Computed values

hydrogenated a-SiCN containing 39 atom % H (Si36N22C28H54 supercell), one triplet O2 molecule, at one cell's lowest site, centred 2.31 Å from the nearest atom of the undisturbed glass, closest contact O to H 2.39 Å by PBE0-D3(BJ) on r2SCAN+rVV10 geometries (remark: not checked against measurements; the glass is a bond-switching model; the search can miss sites where the gas takes an electron or reacts) -> gas insertion energy E_ins (w.r.t. the free gas, negative for binding) -0.10 eV